At the MS-PBEl level, a (1 0 0)-oriented surface of AgPSe (Pnma, #62) (film thickness 6.1 Å) (remark: doubtful: it includes the strain energy of another functional's geometry) shows a surface energy γ of 0.07 J m⁻².
According to SG4, a (1 0 0)-oriented surface of Cl4Cs2O2Os (I4/mmm, #139) (film thickness 14.4 Å) (remark: doubtful: it includes the strain energy of another functional's geometry) has a surface energy γ of 0.07 J m⁻².
At the r²SCAN+SOC level, a (0 1 0)-oriented surface of Cd2S2TeZn (Cm, #8) (film thickness 6.2 Å) (remark: doubtful: it includes the strain energy of another functional's geometry) shows a surface energy γ of 0.37 J m⁻².
At the PET-OMat-S+D3(BJ) (machine-learned potential) level, a (10-10)-oriented surface of Br6Ca2Pb (P-31m, #162) (film thickness 18.9 Å) shows a surface energy γ of 0.41 J m⁻².
At the BEEF-vdW level, a (1 1 0)-oriented surface of Cu4Pt (I4/mmm, #139) (film thickness 7.7 Å) (remark: doubtful: it includes the strain energy of another functional's geometry) shows a surface energy γ of 1.49 J m⁻².
At the DFT (r2SCAN) level, a (0 0 1)-oriented surface of AgF4Mg (P21/c, #14) (film thickness 10.8 Å) shows a surface energy γ of 0.63 J m⁻².
At the DFT (r2SCAN) level, a (1 0 0)-oriented surface of Ag3Au2Pd2 (C2/m, #12) (film thickness 8.8 Å) shows a surface energy γ of 1.42 J m⁻².
At the PET-MAD-S 1.6 (machine-learned potential) level, a (1 1 0)-oriented surface of Ag4AlZn5 (P4/mmm, #123) (film thickness 3.9 Å) shows a surface energy γ of 0.98 J m⁻².
At the hybrid DFT (HSE06) level, the (100) surface of CsCl2 (I4/mmm) (9.4 Å film) shows a surface energy γ of 0.20 J m⁻².
At the LDA (VWN) level, the (110) surface of VMo (Pm-3m) (12.9 Å film) (remark: doubtful: it includes the strain energy of another functional's geometry) shows a surface energy γ of 3.12 J m⁻².
According to DFT (LDA), a (1 1 0)-oriented surface of CuGaGe (F-43m, #216) (film thickness 8.2 Å) (remark: doubtful: it includes the strain energy of another functional's geometry) has a surface energy γ of 0.96 J m⁻².
According to EAM (force field), a (0 0 1)-oriented surface of Mo8TaTi3 (Immm, #71) (film thickness 14.3 Å) has a surface energy γ of 2.55 J m⁻².
At the DFT (r2SCAN) level, a (0 1 0)-oriented surface of As3Ga5NP (Cm, #8) (film thickness 5.7 Å) shows a surface energy γ of 0.75 J m⁻².
At the r²SCAN+rVV10 level, a (11-20)-oriented surface of BaNiPdZn (R3m, #160) (film thickness 8.6 Å) shows a surface energy γ of 1.09 J m⁻².
At the DFT-PBEsol level, a (1 1 0)-oriented surface of AuCaPtSr (F-43m, #216) (film thickness 5.1 Å) shows a surface energy γ of 0.57 J m⁻².
According to hybrid DFT (HSE06), a (10-10)-oriented surface of SiZr2 (P-62m, #189) (film thickness 12.7 Å) (remark: doubtful: it includes the strain energy of another functional's geometry) has a surface energy γ of 2.12 J m⁻².